First-principles data

compound  symmetry  case  theory  result
Zr2TiN3  P-3m1  (10-10) surface, 5.5 Å film  DFT-PBE  average DOS within approximately ±0.2 eV of the Fermi level 0.579 states/eV per atom
rocksalt ScN  -  -  DFT-PBEsol  average DOS within approximately ±0.2 eV of the Fermi level 0.026 states/eV per atom
BaMn2P2  I4/mmm  (101) surface, 7.2 Å film  DFT-r2SCAN  average DOS within approximately ±0.2 eV of the Fermi level 0.528 states/eV per atom; spin polarization near the Fermi level 8.83 %; highest spin magnetic moment among all atomic sites 2.994 μB
NiSi  -  film, in (001) orientation,, ~11 Å thick  DFT (LDA)  average DOS within approximately ±0.2 eV of the Fermi level 0.375 states/eV per atom